r²SCAN run on Ta5Ge [#65] finished: calculated electronic band gap = 0.0 eV
HSE06 run on VP2O7 [#15] finished: calculated electronic band gap = 4.3 eV
r2SCAN+U run on SrCuRuO6 [C2] finished: calculated electronic band gap = 0.1 eV
r²SCAN run on K2C2O4·H2O [#15] finished: calculated electronic band gap = 4.0 eV
r2SCAN+rVV10 run on C17H13NO [#2] finished: calculated electronic band gap = 2.7 eV
HSE06 run on RbTl2Np3O12 [R-3m] finished: calculated electronic band gap = 2.3 eV
HSE06 run on PuAuRbTe3 [#63] finished: calculated electronic band gap = 0.0 eV
HSE06 run on C20H20F4N8O10 [#2] finished: calculated electronic band gap = 4.3 eV
HSE06 run on GaHg2NaCl4 [#1] finished: calculated electronic band gap = 2.9 eV
HSE06 run on Sc2UCa3As6 [#12] finished: calculated electronic band gap = 1.4 eV
r2SCAN+rVV10 run on KTlTe [Pnma] finished: calculated electronic band gap = 1.1 eV
HSE06 run on Y3CmV4O16 [#21] finished: calculated electronic band gap = 4.2 eV
HSE06 run on BTe [#166] finished: calculated electronic band gap = 2.1 eV
r²SCAN run on C14 Laves phase Li2Ca [P63/mmc] finished: calculated electronic band gap = 0.0 eV
HSE06 run on Ag2V2O7 [Fdd2] finished: calculated electronic band gap = 1.9 eV
r²SCAN run on CoFe3 [#10] finished: calculated electronic band gap = 0.0 eV
r²SCAN run on TlMgPS4 [P21/m] finished: calculated electronic band gap = 2.2 eV
HSE06 run on AuAgK4P2 [#12] finished: calculated electronic band gap = 1.6 eV
HSE06 run on HfMn2CaO6 [#146] finished: calculated electronic band gap = 1.5 eV
GW (G0W0@r2SCAN) run on Ca2ZnPN [P21/m] finished: calculated electronic band gap = 2.0 eV
HSE06 run on Li2LaAlH8 [P-1] finished: calculated electronic band gap = 2.6 eV
r2SCAN+rVV10 run on Rb2TeBr2Cl4 [#87] finished: calculated electronic band gap = 2.4 eV
HSE06 run on Bi3TeS2 [P-3m1] finished: calculated electronic band gap = 0.0 eV
r²SCAN run on GaMgYGe2 [#156] finished: calculated electronic band gap = 0.0 eV